DFT results

Crystal & Space group & System & Theory & Average volume per atom [A^3/atom] \\
\hline
ScGa$_2$Al$_2$N$_5$ & R3m, #160 & at 10 GPa & SCAN & 11.0 \\